Within DFT-PBEsol, YDy3Ni4Sb4 (P-43m) (at p = 12 GPa) is found to have a density of states within about 0.4 eV of the Fermi energy of 1.490 states/eV per atom, a spin polarisation in the vicinity of the Fermi level of -93.43 % and a maximum local spin moment of 4.821 μB.
Within rev-vdW-DF2, Mo2Se3Te (P3m1) ((0001) biaxial strain, ε = -0.8%) is found to have an average volume per atom of 21.4 Å³/atom.